DFT results

r2SCAN meta-GGA run on Pt12Si5 (space group P4/n) (remark: metallic, and in good metals electrons carry most of the heat) finished: ratio of bulk modulus to shear modulus = 4.77, longitudinal elastic wave velocity (vl) = 4.14 km/s, transverse sound velocity = 1.68 km/s, Debye sound velocity vD = 1.90 km/s, characteristic Debye temperature Θ = 230 K, κ_min = 0.69 W/(m·K)
r2SCAN meta-GGA run on tetragonal Ir5 Zn1 (space group P4/mmm, no. 123) finished: average volume per atom = 14 Å^3/atom
r2SCAN+rVV10 run on hexagonal Bi1 La1 Li1 (space group P6₃/mmc, no. 194) finished: Fermi-level density of states g(EF) in the presence of SOC = 0.65 per eV per atom
r2SCAN+rVV10 run on rhombohedral P2 Se6 Zr1 (space group R3, no. 146) finished: average electron effective mass = 1.80 m_0